Q: What does PET-OMat-S (machine-learned potential) give for hexagonal Ta₂ZrN₃ (tantalum zirconium nitride) [No. 174]?
A: The second-order elastic constant C44 is 170.9 GPa.

Q: What does MACE-MPA-0 (machine-learned potential) give for cristobalite-type AlPO₄ [No. 82]?
A: The second-order elastic constant C44 is 17.63 GPa, the Voigt-Reuss-Hill Poisson ratio ν_VRH is 0.116, the longitudinal acoustic velocity (polycrystalline average) is 5.135 km s⁻¹, the S-wave velocity of the polycrystalline material is 3.384 km s⁻¹ and the Debye temperature from elastic constants is 434.4 K.
Experiment gives AlPO4 (α-quartz type, P3121) a Poisson's ratio of 0.09 (298 K, Hill average from single-crystal constants, ultrasonic pulse), a longitudinal speed of sound of 5.29 km/s (298 K, Hill average from single-crystal constants, ultrasonic pulse), a transverse speed of sound of 3.55 km/s (298 K, Hill average from single-crystal constants, ultrasonic pulse) and a Debye temperature of 492.5 K (298 K, from elastic constants, ultrasonic pulse).

Q: What does EAM (force field) give for trigonal Ta₂Ag intermetallic [No. 164] (remark: doubtful: it relaxed to a cell whose proportions differ from the given one's by over 8%)?
A: The second-order elastic constant C44 is 37.65 GPa, the Voigt-Reuss-Hill Poisson ratio ν_VRH is 0.361, the longitudinal acoustic velocity (polycrystalline average) is 4.005 km s⁻¹, the S-wave velocity of the polycrystalline material is 1.865 km s⁻¹ and the Debye temperature from elastic constants is 237.6 K.

Task: estimate the SevenNet-l3i5+D3(BJ) (machine-learned potential) result for rhombohedral Mg₂SbI [No. 160].
Answer: second-order elastic constant C44 8.01 GPa

Q: What does DFT (PBE) give for Pd [Fm-3m]?
A: The second-order elastic constant C44 is 63.22 GPa.
In the lab, it shows a C44 of 72 GPa (single crystal).

Q: What does SevenNet-l3i5 (machine-learned potential) give for trigonal Hf₃Mo₂CrN₆ (hafnium molybdenum chromium nitride) [No. 156] (remark: not the ground state)?
A: The second-order elastic constant C44 is 84.40 GPa, the Voigt-Reuss-Hill Poisson ratio ν_VRH is 0.310, the longitudinal acoustic velocity (polycrystalline average) is 5.832 km s⁻¹, the S-wave velocity of the polycrystalline material is 3.058 km s⁻¹ and the Debye temperature from elastic constants is 460.2 K.

Q: What does MACE-MPA-0 (machine-learned potential) give for hexagonal Ni₇Al₂Pb₂ intermetallic [No. 187]?
A: The second-order elastic constant C44 is 15.09 GPa.

Q: What does DFT (PBEsol) give for fcc Au?
A: The second-order elastic constant C44 is 36.70 GPa, the Voigt-Reuss-Hill Poisson ratio ν_VRH is 0.433, the longitudinal acoustic velocity (polycrystalline average) is 3.295 km s⁻¹, the S-wave velocity of the polycrystalline material is 1.133 km s⁻¹ and the Debye temperature from elastic constants is 149.3 K.
When Au (Fm-3m) is measured, the C44 is 41.5 GPa (fcc, single crystal, 298 K), the Poisson's ratio is 0.44 (fcc), the longitudinal speed of sound is 3240 m/s, or 3.24 km/s (293 K, hard drawn), the transverse speed of sound is 1220 m/s, or 1.22 km/s and the Debye temperature is 164 K (calorimetric).

Task: estimate the PET-OMat-S (machine-learned potential) result for Al5PAs2Sb2 [R3m].
Answer: second-order elastic constant C44 30.79 GPa, Voigt-Reuss-Hill Poisson ratio ν_VRH 0.261, calculated Vickers hardness (empirical relation) 5.130 GPa, longitudinal acoustic velocity (polycrystalline average) 5.371 km s⁻¹, S-wave velocity of the polycrystalline material 3.055 km s⁻¹ and Debye temperature from elastic constants 343.4 K

Q: What does PET-OMat-S (machine-learned potential) give for tetragonal CrZrN₂ (chromium zirconium nitride) [No. 123]?
A: The second-order elastic constant C44 is 101.2 GPa, the Voigt-Reuss-Hill Poisson ratio ν_VRH is 0.242, the longitudinal acoustic velocity (polycrystalline average) is 7.526 km s⁻¹, the S-wave velocity of the polycrystalline material is 4.392 km s⁻¹ and the Debye temperature from elastic constants is 654.0 K.

Q: What does PET-OMat-S (machine-learned potential) give for trigonal MnNbP₂ (manganese niobium phosphide) [No. 164]?
A: The second-order elastic constant C44 is 169.0 GPa, the Voigt-Reuss-Hill Poisson ratio ν_VRH is 0.235, the longitudinal acoustic velocity (polycrystalline average) is 6.636 km s⁻¹, the S-wave velocity of the polycrystalline material is 3.905 km s⁻¹ and the Debye temperature from elastic constants is 525.7 K.

Q: What does MACE-MPA-0 (machine-learned potential) give for trigonal InAsO₄ [No. 152]?
A: The second-order elastic constant C44 is 14.83 GPa, the Voigt-Reuss-Hill Poisson ratio ν_VRH is 0.234, the longitudinal acoustic velocity (polycrystalline average) is 2.996 km s⁻¹, the S-wave velocity of the polycrystalline material is 1.766 km s⁻¹ and the Debye temperature from elastic constants is 225.1 K.